[HSE06@PBE] BaSn₃O₄, atomically thin sheet (remark: doubtful): electron affinity (EA) = 1.08 eV
[HSEsol] In₂GaSc₃S₉, atomically thin sheet (remark: doubtful): electron affinity (EA) = 5.13 eV